Simulation summary

surface reaction MoO(OH)Cl$_2$_ads → MoO$_2$Cl$_2$_ads + H_ads on single-crystal Mo(111) / harmonic transition-state theory on RPBE//rev-vdW-DF2 / base-10 logarithm of the forward reaction rate constant in s⁻¹ at 200 °C 4.5 / base-10 logarithm of the forward reaction rate constant in s⁻¹ at 300 °C 6.0 / base-10 logarithm of the forward reaction rate constant in s⁻¹ at 400 °C 7.0 / lg(k$_{rev}$/s⁻¹) at 300 °C, site-normalised, unit coverages 0.4
surface reaction CH$_2$NHC_ads → CHNHC_ads + H_ads on single-crystal Ru(10$\bar{1}$1) / harmonic transition-state theory on r2SCAN+rVV10//rev-vdW-DF2 (remark: the same calculation in rev-vdW-DF2 missed its lab check on barriers) / base-10 logarithm of the forward reaction rate constant in s⁻¹ at 200 °C 10.7 / base-10 logarithm of the forward reaction rate constant in s⁻¹ at 300 °C 11.1 / base-10 logarithm of the forward reaction rate constant in s⁻¹ at 400 °C 11.4 / lg(k$_{rev}$/s⁻¹) at 300 °C, site-normalised, unit coverages 6.7